Simulation summary

Calculations on AgAu₂La₈ (space group C2/m) with PET-MAD-S 1.6 (machine-learned potential) yield a softest optical mode frequency at q = 0 (negative if unstable) of -28.21 cm^-1.
With SevenNet-l3i5 (machine-learned potential), we obtain for Al₇As₃Sb₄ (space group R3m) a softest optical mode frequency at q = 0 (negative if unstable) of 27.78 cm^-1.
Calculations on AlNaSe₂ (space group I-42d) with PBEsol yield a softest optical mode frequency at q = 0 (negative if unstable) of 55.75 cm^-1, a mean electronic dielectric constant ε_∞ of 4.868, a zero-frequency electronic refractive index (directional average) of 2.206 and a birefringence Δn (n_e − n_o) of -0.004.
With PET-OMat-S (machine-learned potential), we obtain for Cu₂S₂SnTe (space group Imm2) a softest optical mode frequency at q = 0 (negative if unstable) of 53.28 cm^-1.
Calculations on NbPt (space group P2/m) with MACE-MPA-0 (machine-learned potential) yield a softest optical mode frequency at q = 0 (negative if unstable) of 76.15 cm^-1.
Calculations on AuZn₂ (space group Immm) with optB88-vdW (remark: doubtful: it relaxed to a cell whose proportions differ from the given one's by over 8%) yield a softest optical mode frequency at q = 0 (negative if unstable) of 96.78 cm^-1.
With PET-OMat-S (machine-learned potential), we obtain for CaAg2GeS3Se (space group P21) a softest optical mode frequency at q = 0 (negative if unstable) of 32.10 cm^-1.
With PBEsol, we obtain for Ag₃Hg (space group Pm-3m) a softest optical mode frequency at q = 0 (negative if unstable) of 87.69 cm^-1.